Calculated properties

m-hafnium oxide, complex formed by a Si atom occupying a Hf lattice site and a W atom occupying a Hf lattice site (SiHf–WHf), total magnetization (μB): 1 for q = -1, 2 for q = -2, metastable minimum for q = -2
functional: r2SCAN
remark: may be a broken-symmetry spin state
mass-weighted displacement ΔQ between the charge states (-1/-2): 1.78 amu^½ Å
largest displacement of an atom between the charge states (-1/-2): 0.12 Å

IGZO (InGaZnO4) in #10, complex formed by a Si atom occupying a Ga lattice site and a vacancy on the Ga sublattice (SiGa–VGa), cation-ordered structure, total magnetic moment 1 μB for q = +1 and 0 μB for q = 0
functional: HISS
remark: one charge is never the lowest (negative U)
mass-weighted displacement ΔQ between the charge states (+1/0): 3.35 amu^½ Å
largest displacement of an atom between the charge states (+1/0): 0.23 Å

β-Ga2O3 in C2/m, vacancy of Ga next to interstitial H, on the Ga site with 4 O neighbours at a mean 1.84 Å, net spin 2 μB at charge 0 and 1 μB at charge -1, in a metastable form at charge 0
functional: HSE06
remark: one charge is never the lowest (negative U); the spin is unsure
mass-weighted displacement ΔQ between the charge states (0/-1): 2.64 amu^½ Å
largest displacement of an atom between the charge states (0/-1): 0.23 Å

3C-SiC in F-43m, Cu on Si's site, net spin 2 μB at charge -1 and 1 μB at charge -2
functional: r2SCAN
remark: the spin is unsure
mass-weighted displacement ΔQ between the charge states (-1/-2): 0.75 amu^½ Å
largest displacement of an atom between the charge states (-1/-2): 0.06 Å

rutile tin dioxide in #136, Co atom occupying a Sn lattice site (CoSn), total magnetization (μB): 1 for q = 0, 2 for q = -1, metastable minimum for q = -1
functional: HISS
remark: a lower electronic state was found
mass-weighted displacement ΔQ between the charge states (0/-1): 1.61 amu^½ Å
largest displacement of an atom between the charge states (0/-1): 0.15 Å

zinc-blende ZnSe in F-43m, Ag on Zn's site, net spin 1 μB at charge 0 and 0 μB at charge -1
functional: HSE06
mass-weighted displacement ΔQ between the charge states (0/-1): 2.24 amu^½ Å
largest displacement of an atom between the charge states (0/-1): 0.08 Å

HfZrO4 in Pc, Al on Zr's site next to interstitial H, net spin 1 μB at charge -1 and 0 μB at charge -2, in a metastable form at charge -1
functional: HISS
remark: one charge is never the lowest (negative U)
mass-weighted displacement ΔQ between the charge states (-1/-2): 4.93 amu^½ Å
largest displacement of an atom between the charge states (-1/-2): 0.54 Å

gallium nitride (GaN), complex formed by an As atom occupying a N lattice site and a N interstitial (As_N–N_i), spin state with total moment 0 μB for defect charge +3 and 1 μB for defect charge +2
functional: DD-r2SCAN
remark: it has rearranged away from the named sites; one charge is never the lowest (negative U)
mass-weighted displacement ΔQ between the charge states (+3/+2): 13.40 amu^½ Å
largest displacement of an atom between the charge states (+3/+2): 1.04 Å